Simulation summary

compound & symmetry & case & functional & remark & result & expt. \\
\hline
wurtzite BN & - & - & GW (G0W0@PBE) & - & computed energy gap 6.79 eV & BN (phase not stated): band gap 5.9 eV (298 K) \\
cubic Cs2PdF6 & Fm-3m, #225 & lattice fixed to that of Rb2PdF6 & DFT-PBEsol & without LO-TO splitting & highest optical phonon frequency at Γ 590 cm-1 & - \\
hexagonal SmTe & P63/mmc, #194 & hexagonal wurtzite as starting point & DFT (LDA) & - & total magnetic moment per atom 2.99 Bohr magnetons per atom & - \\
orthorhombic TlBiCl4 & Cmmm, #65 & - & GW (G0W0@PBE) & - & computed energy gap 3.08 eV & - \\
TiSn3S4Se4 & Cm & -3% uniaxial strain along [100] & DFT-HSE06 & - & computed smallest direct gap 0.715 eV & - \\
monoclinic ZrTiCl8 & P2, #3 & (001) in-plane biaxial strain of +1.5% & PBE+D3(BJ) & doubtful & electron effective mass 5.91 m0 & - \\
MoSSe & - & sheet & HSE06@PBE & - & E_vac − E_CBM 3.73 eV & - \\
orthorhombic Pr2Ni17Si9 & Fmmm, #69 & - & DFT-PBE & - & V/N 12.6 Å^3/atom & - \\
Gd2AlGe6 & C2/m & - & PBE+U & - & highest spin moment of any atom 6.920 μ_B & - \\
rhombohedral YSc2AlN4 & R-3m, #166 & - & MACE-MPA-0 (machine-learned potential) & - & lowest optical phonon frequency at Γ (imaginary shown as negative) 125.2 cm-1 & - \\
hexagonal LiHg & P-6m2, #187 & - & PBE+D3(BJ) & doubtful: it includes the strain energy of another functional's geometry & heat of formation -0.28 eV per atom & LiHg (Pm-3m): formation enthalpy -88 kJ/mol \\
Zn2SnO4 & Pbam & +1% biaxial strain in the (001) plane & HSE06@PBE & - & computed smallest direct gap 2.997 eV & - \\